DFT results

According to optB88-vdW//r²SCAN+rVV10, (tert-butylimido)tris(dimethylamido)tantalum adsorbed on amorphous SiO₂ surface bearing 4.1 OH groups per nm² (1.45 nm² surface unit cell) (remark: not checked against measurements; one patch of a glass that a learned potential made; the slab has a lower form) has an adsorption energy of the intact molecule, negative when bound of -1.71 eV.
At the rev-vdW-DF2//r²SCAN+rVV10 level, tricarbonyl(trimethylenemethane)ruthenium adsorbed on amorphous Al₂O₃ surface bearing 7.2 OH groups per nm² (1.11 nm² surface unit cell) (remark: not checked against measurements; one patch of a glass that a learned potential made; the slab has a lower form) shows an adsorption energy of the intact molecule, negative when bound of -0.67 eV.
According to r²SCAN+rVV10, (cyclopentadienyl)tris(dimethylamido)hafnium adsorbed on a full inhibitor layer of acetic acid (bound by AcOH + NH2* → C2H3O2* + NH3; 4.3 per nm²), less one molecule per cell, on amorphous Si₃N₄ surface with 4.3 NH₂ nm⁻² and 4.3 NH nm⁻² (1.16 nm² surface unit cell) (remark: not checked against measurements; one patch of a glass that a learned potential made; the slab has a lower form) has an adsorption energy of the intact molecule, negative when bound of -0.94 eV.
At the r²SCAN+rVV10 level, MoCl5 adsorbed on a full inhibitor layer of bis(dimethylamino)dimethylsilane (bound by SiMe2(NMe2)2 → SiC4H12N* + C2H6N*; 1.1 per nm²) on bare TiN(100) (1.78 nm² cell) (remark: not checked against measurements) shows an adsorption energy of the intact molecule, negative when bound of -4.62 eV.
According to rev-vdW-DF2//r²SCAN+rVV10, tetrakis(dimethylamido)hafnium adsorbed on a full inhibitor layer of aniline (bound by aniline + OH* → C6H6N* + H2O; 2.7 per nm²), less one molecule per cell, on amorphous MoO₃ with 4.1 OH/nm² (model of the native oxide on Mo) (1.46 nm² surface unit cell) (remark: not checked against measurements; one patch of a glass that a learned potential made) has an adsorption energy of the intact molecule, negative when bound of -1.47 eV.
According to rev-vdW-DF2//r²SCAN+rVV10, phenol adsorbed on clean (110) facet of W (1.13 nm² surface unit cell) (remark: this method missed its lab check on desorption) has an adsorption energy of the intact molecule, negative when bound of -2.67 eV.
According to r²SCAN+rVV10, tris(dimethylamino)silane adsorbed on clean (111) facet of Cu (0.88 nm² surface unit cell) has an adsorption energy of the intact molecule, negative when bound of -1.15 eV.
At the optB88-vdW//r²SCAN+rVV10 level, MoO2Cl2 adsorbed on amorphous HfO2 with 6.7 OH per nm² (1.19 nm² cell) (remark: not checked against measurements; one patch of a glass that a learned potential made) shows an adsorption energy of the intact molecule, negative when bound of -1.70 eV.